HSE06 predicts that GeSi3 (R-3m) has a volume of 20.7 Å³ per atom.